Calculated properties

## cobaltite (CoAsS), (010)-oriented surface, top layer S, then Co, from the bulk band edges
r2SCAN results
ionization energy: 5.76 eV

## Ba3Cu2O5 (Immm), (112) surface, ending in half a plane of BaO over Cu, from the bulk band edges
r2SCAN results
ionization energy: 3.72 eV

## (010)-oriented Na2RuO3 surface (C2/c), top layer Na3RuO4, then 2 O, from the bulk band edges
r2SCAN results
ionization energy: 3.22 eV

## (11-23)-oriented beta-LaSc3(BO3)4 surface, top layer O, then 2 O and B, from the bulk band edges
HSE06 results
ionization energy: 7.30 eV

## 57R-SiC (R3m), (10-14) surface, ending in Si (out of Si4C4) over C (out of SiC), Si (out of SiC), half a plane of Si4C4, 2 C (out of SiC2), 2 Si, C, Si, half a plane of C, SiC (out of Si2C) and Si, from the bulk band edges
r2SCAN results
ionization energy: 5.83 eV
lab value: SiC (cubic, F-43m): ionisation energy 7 eV (photoemission threshold)

## (11-20)-oriented La3AlTiS7 surface (P6_3), top layer La, then LaS2, from the bulk band edges
r2SCAN results
ionization energy: 2.72 eV

## (100)-oriented BaZnPF surface (P4/nmm), top layer BaZnPF, then BaZnPF, from the bulk band edges
r2SCAN results
ionization energy: 3.59 eV

## CaNiCoF6 (P42nm), (001) surface, ending in 2 F over Ni, from the bulk band edges
r2SCAN+U results
ionization energy: 6.74 eV

## (110)-oriented gamma-Ca2GeO4 surface, top layer GeO, then 2 O and O, from the bulk band edges
HSE06 results
ionization energy: 7.44 eV

## (010)-oriented CrSn(PO4)2 surface (P2_1/m), top layer 2 O, then CrSnP2O4, from the bulk band edges
HSE06 results
ionization energy: 6.73 eV

## (20-1)-oriented Tl2Sn2S3 surface (C2/c), top layer TlSnS, then S, from the bulk band edges
HSE06 results
ionization energy: 4.63 eV

## (001)-oriented RuIn3 surface (P4_2/mnm), top layer half a plane of In, then In, from the bulk band edges
r2SCAN results
ionization energy: 4.05 eV

## orthorhombic LaInO3 (Pnma), (110) surface, ending in O (out of LaO) over half a plane of O, La (out of LaO) and O, from the bulk band edges
r2SCAN results
ionization energy: 6.21 eV

## (010)-oriented Y2WO6 surface (P2_12_12_1), top layer half a plane of Y, then 4 O, 3 O, YO, Y, 3 O, W2O, W2O, 3 O, Y, YO, 3 O, 4 O, 4 Y and 4 O, from the bulk band edges
r2SCAN results
ionization energy: 6.03 eV

## (110)-oriented CuGaSeS surface (Cc), top layer Cu, then Se and Cu, from the bulk band edges
HSE06 results
ionization energy: 5.72 eV

## (10-11)-oriented La3AgSiS7 surface (P6_3), top layer S (out of LaS), then half a plane of S, La and SiS, from the bulk band edges
HSE06 results
ionization energy: 6.88 eV